[harmonic transition-state theory on r²SCAN+rVV10//rev-vdW-DF2] the reaction Al(CH3)3* → Al(CH3)2* + CH3* on Mo(110) precovered with 4.5 N(CH3)2 per nm², 1.12 nm² cell (remark: the same calculation in rev-vdW-DF2 missed its lab check on clean surfaces' barriers; the layer rearranges into a higher form than its reference, and a lower one may exist; the barrier may be far too high, as the top wasn't joined to the reactant; no saddle, as the path falls straight to the products; may be too fast, as any rise to the separated fragments isn't counted): log10 of the forward rate constant in s⁻¹ at 200 °C = -1.2, log10 of the forward rate constant in s⁻¹ at 300 °C = 0.5, log10 of the forward rate constant in s⁻¹ at 400 °C = 1.7, base-10 logarithm of the reaction probability per incident gas molecule at 300 °C, if not blocked by the layer = -11.8
[harmonic transition-state theory on RPBE//rev-vdW-DF2] surface reaction SiH4* → SiH3* + H* over PtSi(011), Si-terminated, axes b < a < c, with a preadsorbed Pt density of 17.7 per nm², 1.58 nm² cell (remark: an adsorbed state may be short-lived; it may split as it lands; the saddle has no imaginary mode on a rigid slab; the reactant is unbound in this method, so this means little): log10 of the forward rate constant in s⁻¹ at 200 °C = 10.5, log10 of the forward rate constant in s⁻¹ at 300 °C = 10.7, log10 of the forward rate constant in s⁻¹ at 400 °C = 10.8